Computed values

According to r²SCAN+rVV10, ZnBeI4 (space group Pnma) has a shear modulus of 7 GPa and a tensile modulus of 17 GPa.
At the r2SCAN level, Sr23ZnZr4O32 (space group Cm) shows a ΔH_f of -3.1 eV per atom.
At the HSE06 level, ordered Sn0.75Si0.25S2 (space group C2/m) shows a theoretical VBM–CBM gap of 1.9 eV.
At the r2SCAN level, TaNi (space group R-3m) shows a transport spin polarization (negative if minority spins dominate) of 19 %, a ħω_p (minimum over directions) of 1.52 eV, a highest Drude plasma frequency along any direction of 1.99 eV, a resistivity × mean free path (ρλ) of 24.4 10⁻¹⁶ Ω m², a ρλ along the best axis of 21.7 10⁻¹⁶ Ω m² and a resistivity × electron MFP, worst axis of 32.6 10⁻¹⁶ Ω m².